Simulation summary

Compound  Symmetry  System  Method  Remark  Result
Zr₄SiC₂(130)  Cmcm  -  RPBE  -  adsorption energy of H by RPBE -1.24 eV; adsorption energy of N by RPBE -1.98 eV; adsorption energy of H less that of N by RPBE 0.738 eV
spinel Ni₂CoO₄(100)  Fd-3m  -  RPBE  -  adsorption energy of H by RPBE -0.83 eV
Hf₃AlC(010)  Cmcm  -  RPBE  -  adsorption energy of H by RPBE -0.502 eV
PrIr₂Zn₄(110)  P4₂/mnm  -  RPBE  -  adsorption energy of H by RPBE -0.44 eV
PaSnSb(001)  I4/mmm  -  RPBE  -  adsorption energy of H by RPBE 0.36 eV
TiTaSe₄(001)  P2/m  -  RPBE  -  adsorption energy of H by RPBE 1.10 eV
Nb₂C  P-3m1  -  RPBE  −1.11 eV on another face  adsorption energy of H by RPBE -1.311 eV
GaAlSb2  I-42d  -  RPBE  -  adsorption energy of H by RPBE 0.51 eV
scheelite LuVO₄(001)  -  -  RPBE  -  adsorption energy of H by RPBE 0.30 eV
Mn₃Ni₅(112)  P4/mmm  slab: large  RPBE  -  adsorption energy of H by RPBE -0.50 eV; adsorption energy of S by RPBE -1.91 eV; adsorption energy of H less that of S by RPBE 1.41 eV
Pd₃Te₈(10-10)  R-3  -  RPBE  -  adsorption energy of H by RPBE 0.28 eV; adsorption energy of OOH by RPBE 4.332 eV; adsorption energy of H less that of OOH by RPBE -4.05 eV
Zr₆As₂O(310)  C2/m  -  RPBE  -  adsorption energy of H by RPBE -1.16 eV
HfSiAs(001)  P4/nmm  slab: large  RPBE  -  adsorption energy of H by RPBE -0.225 eV; adsorption energy of CO by RPBE -0.35 eV; adsorption energy of H less that of CO by RPBE 0.13 eV
Ta₂Fe₃Ga(0001)  P6₃/mmc  slab: large  RPBE  -  adsorption energy of H by RPBE -0.71 eV; adsorption energy of CH3 by RPBE 0.16 eV; adsorption energy of H less that of CH3 by RPBE -0.88 eV
Hf₅ZrN₅(010)  C2/m  -  RPBE  -  adsorption energy of H by RPBE -0.46 eV; adsorption energy of OH by RPBE -1.604 eV; adsorption energy of H less that of OH by RPBE 1.14 eV
AlB2-type MnB2  P6/mmm  (10-11) surface  RPBE  -  adsorption energy of H by RPBE -0.27 eV; adsorption energy of OH by RPBE -0.56 eV; adsorption energy of H less that of OH by RPBE 0.29 eV
GdFeNi₄(10-10)  P-6m2  -  RPBE  -  adsorption energy of H by RPBE -0.65 eV; adsorption energy of O by RPBE -1.76 eV; adsorption energy of H less that of O by RPBE 1.11 eV
Ba8Bi4O3  I4/mmm  (001) surface  RPBE  relaxed again to a volume 8% larger than its try's  adsorption energy of H by RPBE -0.35 eV; adsorption energy of OH by RPBE -0.27 eV; adsorption energy of H less that of OH by RPBE -0.08 eV
Sc5Al  Cmcm  (001) surface, slab: large  RPBE  -  adsorption energy of H by RPBE -1.03 eV; adsorption energy of S by RPBE -3.33 eV; adsorption energy of H less that of S by RPBE 2.30 eV
Ce₂Mg₂Zn₁₅(0001)  R-3m  -  RPBE  -  adsorption energy of H by RPBE -0.18 eV; adsorption energy of NH by RPBE -0.27 eV; adsorption energy of H less that of NH by RPBE 0.09 eV
Cs2Ag3Bi2  R-3m  (0001) surface, slab: large  RPBE  relaxed again to an a axis 6% longer than its try's  adsorption energy of H by RPBE -0.069 eV
ScCuZn  Amm2  -  RPBE  -  adsorption energy of H by RPBE -0.694 eV; adsorption energy of CO by RPBE -1.71 eV; adsorption energy of H less that of CO by RPBE 1.02 eV
TiWC2  R-3m  (10-14) surface  RPBE  -  adsorption energy of H by RPBE 0.09 eV; adsorption energy of N by RPBE 0.05 eV; adsorption energy of H less that of N by RPBE 0.05 eV
CoIn2  Fddd  (011) surface  RPBE  -  adsorption energy of H by RPBE -0.06 eV; adsorption energy of OH by RPBE 0.10 eV; adsorption energy of H less that of OH by RPBE -0.16 eV
Ta2S3  P21/m  (10-1) surface  RPBE  -  adsorption energy of H by RPBE 0.27 eV; adsorption energy of OH by RPBE -0.38 eV; adsorption energy of H less that of OH by RPBE 0.65 eV
In₃GaSb₄(102)  I-42m  -  RPBE  relaxed again to a volume 9% larger than its try's  adsorption energy of H by RPBE 0.79 eV; adsorption energy of OH by RPBE 0.58 eV; adsorption energy of H less that of OH by RPBE 0.21 eV
V₂FeB₂(201)  P4/mbm  slab: large  RPBE  -  adsorption energy of H by RPBE -0.65 eV; adsorption energy of S by RPBE -2.06 eV; adsorption energy of H less that of S by RPBE 1.41 eV
Be₂Si₂As₃P  C2  -  RPBE  -  adsorption energy of H by RPBE -0.51 eV
Nb₂S₃(10-1)  P2₁/m  slab: large  RPBE  -  adsorption energy of H by RPBE 0.65 eV
Dy2Cu12Ga5  R-3m  (11-20) surface  RPBE  -  adsorption energy of H by RPBE -0.75 eV; adsorption energy of S by RPBE -2.83 eV; adsorption energy of H less that of S by RPBE 2.09 eV
Sr₇Bi₃O₂(001)  I4/mmm  -  RPBE  relaxed again to a c axis 6% longer than its try's  adsorption energy of H by RPBE -0.97 eV; adsorption energy of OH by RPBE -2.42 eV; adsorption energy of H less that of OH by RPBE 1.45 eV
CaTiO3  R-3  (01-12) surface  RPBE  -  adsorption energy of H by RPBE 0.89 eV